formula & symmetry & theory & share of sunlight that a flat surface absorbs [%] & plasmonic quality −ε1/ε2 at 350 nm & reflectance at 350 nm [%] & transmittance of daylight through a film 10 nm thick [%] & contrast of the reflectance between polarisations at 350 nm [points] & ratio of the second-greatest to the greatest of the three principal plasma energies \\
\hline
Al6PbSi4 & R-3c & DFT (r2SCAN) & 17 & 1.91 & 81 & 8 & 2 & 0.86 \\